Calculated properties

crystal & theory & result \\
\hline
IrGe deposited on SiGe (001) & r2SCAN meta-GGA & interface energy per unit area 0.75 J/m² \\
MoIr₃ deposited on diamond (001) & r2SCAN meta-GGA & interface energy per unit area 4.39 J/m² \\
rhombohedral silver indium oxide (011̄2)/cubic gallium phosphide (110) junction & r²SCAN+rVV10 with HSE06 band edges & valence-band edge of the film above that of the substrate -1.26 eV; conduction-band edge of the film above that of the substrate -1.86 eV \\
Cd(0001) on Li2CO3(001) (zabuyelite structure) & r²SCAN+rVV10 & separation between the metal and substrate slabs 2.99 angstrom \\